Computed values

At the PET-OMat-S (machine-learned potential) level, Ba2O6PtZr in Fm-3m, No. 225 shows a v_L (polycrystal) of 5.933 km s⁻¹, a shear sound speed (polycrystalline) of 3.319 km s⁻¹ and a Debye temperature from elastic constants of 454.0 K.
At the GGA-PBEsol level, CTiV in Pmn2_1, No. 31 shows a v_L (polycrystal) of 8.668 km s⁻¹, a shear sound speed (polycrystalline) of 4.882 km s⁻¹ and a Debye temperature from elastic constants of 710.8 K.
According to PET-MAD-S 1.6 (machine-learned potential), O3PbTa in Pm-3m, No. 221 has a v_L (polycrystal) of 5.250 km s⁻¹, a shear sound speed (polycrystalline) of 2.666 km s⁻¹ and a Debye temperature from elastic constants of 374.6 K.
According to SevenNet-l3i5 (machine-learned potential), AgMg2Y in F-43m, No. 216 has a v_L (polycrystal) of 3.950 km s⁻¹, a shear sound speed (polycrystalline) of 2.037 km s⁻¹ and a Debye temperature from elastic constants of 239.9 K.
According to GGA-PBEsol, CNNb3Ta in Imm2, No. 44 has a v_L (polycrystal) of 5.822 km s⁻¹, a shear sound speed (polycrystalline) of 2.931 km s⁻¹ and a Debye temperature from elastic constants of 409.2 K.
According to GGA-PBEsol, Cs2MgPbSe2S2 in C2 has a v_L (polycrystal) of 2.715 km s⁻¹, a shear sound speed (polycrystalline) of 1.504 km s⁻¹ and a Debye temperature from elastic constants of 158.8 K.
At the HSE12s level, AgIn2LiSSe3 in P1, No. 1 shows a v_L (polycrystal) of 3.612 km s⁻¹, a shear sound speed (polycrystalline) of 1.830 km s⁻¹ and a Debye temperature from elastic constants of 205.3 K.
At the PET-OMat-S (machine-learned potential) level, CHf3Sn in Pm-3m, No. 221 shows a v_L (polycrystal) of 3.893 km s⁻¹, a shear sound speed (polycrystalline) of 1.695 km s⁻¹ and a Debye temperature from elastic constants of 215.9 K.
At the GGA-PBEsol level, W2VC3 in Cm shows a v_L (polycrystal) of 7.304 km s⁻¹, a shear sound speed (polycrystalline) of 4.273 km s⁻¹ and a Debye temperature from elastic constants of 657.2 K.
According to GGA-PBEsol, Mn5Si in Cmmm, No. 65 has a v_L (polycrystal) of 6.969 km s⁻¹, a shear sound speed (polycrystalline) of 3.405 km s⁻¹ and a Debye temperature from elastic constants of 518.5 K.
According to GGA-PBEsol, InMg2Zn in Cmmm, No. 65 has a v_L (polycrystal) of 3.979 km s⁻¹, a shear sound speed (polycrystalline) of 2.041 km s⁻¹ and a Debye temperature from elastic constants of 250.6 K.
At the SevenNet-0 (machine-learned potential) level, CoCrSiTi in F-43m, No. 216 shows a v_L (polycrystal) of 6.657 km s⁻¹, a shear sound speed (polycrystalline) of 2.647 km s⁻¹ and a Debye temperature from elastic constants of 386.5 K.